Calculated properties

LiAgCl4 (C2/c)
functional: HSE06
computed lowest direct bandgap: 1.81 eV